Computed values

crystal & space group & method & heat of formation [eV per atom] \\
\hline
CrPd$_{6}$Au & #123 & DFT-r2SCAN & -0.12 \\